First-principles data

Task: estimate the PBE result for Al2LaO6Y [R32] ((0001) in-plane biaxial strain of -1.2%).
Answer: energy difference ΔE with respect to the unstrained lattice 4.619 meV per atom and average in-plane stress (tensile positive) -5.523 GPa

Task: estimate the PBE result for CdGe2O6Zn [R3].
Answer: electron band mass 0.19 m_0

Task: estimate the WC result for Ruddlesden-Popper Ba2S4Zr.
Answer: formation energy from the elements -2.14 eV per atom

Q: What does PBEsol give for Mg4OSe3 [R3m]?
A: The formation energy from the elements is -1.38 eV per atom.

Q: What does LDA give for Al2HfMgO6 [R32] (remark: doubtful: it includes the strain energy of another functional's geometry)?
A: The formation energy from the elements is -3.40 eV per atom.

Q: What does PBE+U give for K6ZnS4 [P63mc]?
A: The volume per atom is 29.4 Å³ per atom.

Task: estimate the LDA result for BaCl4Ge [P4/nmm].
Answer: computed min. direct gap 2.779 eV

Q: What does MACE-MPA-0 (machine-learned potential) give for MgZn2O3 [Cm] (+1.2% biaxial strain in the (100) plane)?
A: The volume per atom is 12.4 Å³ per atom.

Q: What does HSE06@PBE give for Li2O7P2Pd [Imma] (ε_[100] = +2.25%, uniaxial)?
A: The computed min. direct gap is 2.836 eV.

Q: What does PBE+D3(BJ) give for Se8SiSn3 [P-3m1] ((0001) in-plane biaxial strain of -2.25%)?
A: The volume per atom is 23.7 Å³ per atom.

Task: estimate the MACE-MPA-0+D3(BJ) (machine-learned potential) result for BrHgPSr [Pmm2] (ε_[010] = -1%, uniaxial).
Answer: energy difference ΔE with respect to the unstrained lattice 0.794 meV per atom and uniaxial stress σ (positive in tension) -0.833 GPa

Q: What does r2SCAN give for GeMnO4Tl [Pnma]?
A: The magnetic moment per atom is 0.67 μB/atom.

Q: What does HSE06 give for SnPb2SeTe2 [P-3m1]?
A: The computed band gap is 0.69 eV.

Q: What does GFN1-xTB (tight binding) give for GeSi2N4 [Cc] (-2.25% biaxial strain in the (001) plane) (remark: doubtful)?
A: The hole conductivity effective mass (directional harmonic mean) is 2.575 m_0.

Q: What does PBE+D3 give for zinc-blende GaP [F-43m] (remark: doubtful)?
A: The electron band mass is 0.20 m_0.
Experimentally, it has an electron mass of 0.25 m_e (n-type, cyclotron mass, B along [100], pulsed-field cyclotron resonance).

Q: What does HSE06@PBE give for Cs2ClBr [C2/m]?
A: The computed band gap is 5.54 eV.

Task: estimate the r2SCAN result for B4N3P [Cm].
Answer: lattice parameter a 9.090 Å, unit-cell parameter b 2.728 Å, c-axis lattice parameter 4.779 Å, ρ 3.310 g cm⁻³, average nearest-neighbor distance ⟨d_NN⟩ 1.623 Å and lattice angle β of the conventional cell 100.3 degrees

Q: What does GW (G0W0 from PBE) give for 2H-tungsten disulfide [P6_3/mmc]?
A: The computed band gap is 1.47 eV.
In the lab, it shows a band gap of 1.35 eV (2H, single crystal, 300 K, indirect, optical absorption).

Q: What does PBEsol give for GaAl7P8 [Pm] (-1% uniaxial strain along [010]) (remark: without LO-TO splitting)?
A: The highest-frequency Γ mode without LO–TO splitting is 437 1/cm.

Task: estimate the PBEsol result for Cd2ZnTe3 [Imm2] (-0.75% uniaxial strain along [001]).
Answer: longest Zn–X distance (X = first-shell neighbor) 2.659 Å and mean lateral strain ε_lat 0.296 %

Q: What does MACE-MPA-0 (machine-learned potential) give for MgAl2ZrO6 [Pmma] (Pmma order with 67% unlike pairs)?
A: The max. Γ phonon freq. (computed cell) is 745.2 1/cm and the ΔE relative to the Imm2 configuration is 14.18 meV per atom.

Q: What does PET-OMat-S (machine-learned potential) give for CoNb3Ni4Si4 [Pm] (remark: without LO-TO splitting)?
A: The highest-frequency Γ mode without LO–TO splitting is 439 1/cm.

Q: What does PBEsol give for AlGaSb2 [R3m] (+3.38% shear deformation between [1-100] and [11-20])?
A: The average nearest-neighbor distance ⟨d_NN⟩ is 2.643 Å, the distance from antimony to the closest atom in its first coordination shell is 2.640 Å and the longest Sb–X distance (X = first-shell neighbor) is 2.671 Å.

Q: What does LDA give for HfNbSn2Te8 [Cm]?
A: The computed band gap is 0.00 eV.

Q: What does PBEsol give for GaB3As2Sb2 [P3m1] (at 8 GPa)?
A: The DOS within ~0.2 eV of E_F is 0.083 states/eV per atom.

Q: What does LDA give for Al3As4In2Sb [Cm] (remark: doubtful: it includes the strain energy of another functional's geometry)?
A: The formation energy from the elements is -0.30 eV per atom.

Task: estimate the GFN1-xTB (tight binding) result for SnGe [F-43m] (+1% uniaxial strain along [111]).
Answer: volume per atom 28.4 Å³ per atom

Q: What does LDA give for Heusler TiAlRu2 [Fm-3m]?
A: The volume per atom is 13.4 Å³ per atom.

Task: estimate the PBEsol result for Al2CoRu [Fm-3m].
Answer: ρ 7.192 g cm⁻³, average nearest-neighbor distance ⟨d_NN⟩ 2.522 Å, lattice parameter a 5.825 Å and average Ru-site bond length (8 nearest neighbors) 2.522 Å

Task: estimate the PET-MAD-S 1.6+D3(BJ) (machine-learned potential) result for HfPtS4 [P2/m].
Answer: lowest zone-centre optic mode frequency (negative when imaginary) -26.32 1/cm

Task: estimate the MACE-MPA-0 (machine-learned potential) result for Fe2CoPt3Ni2 [Pmm2].
Answer: VRH shear modulus G 100.5 GPa and Hill Young's modulus E_H 261.7 GPa

Task: estimate the PBEsol+D3 result for NaBeSb [P63/mmc].
Answer: lowest zone-centre optic mode frequency (negative when imaginary) 53.16 1/cm